InGa2AlP4 in I-4 by HSE06 → formation energy per atom -0.51 eV/atom
MgZnC in P4222 by PBEsol → formation energy per atom 0.44 eV/atom
Ga3BP4 in Amm2 by SCAN (remark: doubtful: it includes the strain energy of another functional's geometry) → formation energy per atom -0.29 eV/atom
Tl3AgH4 in Imm2 by r²SCAN → formation energy per atom 0.28 eV/atom
LiNaPb2Cl6 in R3, R3 atomic arrangement with 38% mixed pairs by HSE06 → formation energy per atom -1.47 eV/atom
ordered AlAs0.25Sb0.75 in I-42m by PET-OMat-S (machine-learned potential) → formation energy per atom -0.22 eV/atom
ScRuNiGe2 in I-4m2 by OFR2 (remark: doubtful: it includes the strain energy of another functional's geometry) → formation energy per atom -0.54 eV/atom
Sr2LuBiO6 in C2/m by PBEsol → formation energy per atom -2.53 eV/atom
Y3LuC3 in Cc by PBEsol → formation energy per atom -0.32 eV/atom
Pd2CoSn4 in C2/m by optPBE-vdW → formation energy per atom -0.24 eV/atom
CsRbCu2F6 in I422 by PET-MAD-S 1.6 (machine-learned potential) → formation energy per atom -2.32 eV/atom
FeZn6 in Fm-3m, spins ferromagnetic by MS-B86bl (remark: doubtful: it includes the strain energy of another functional's geometry) → formation energy per atom 0.02 eV/atom
VHfTaS6 in R-3, R-3 atomic arrangement with 0% mixed pairs by rev-vdW-DF2 → formation energy per atom -1.27 eV/atom
HfNiSi3 in P2/m by MACE-MPA-0 (machine-learned potential) → formation energy per atom -0.53 eV/atom
SnGe4C7 in P3m1 by r²SCAN → formation energy per atom 0.80 eV/atom
Ba4Hg2AsP3 in P1, P1 atomic arrangement with 44% mixed pairs by PBEsol (remark: doubtful: it relaxed to a cell whose proportions differ from the given one's by over 8%) → formation energy per atom -0.89 eV/atom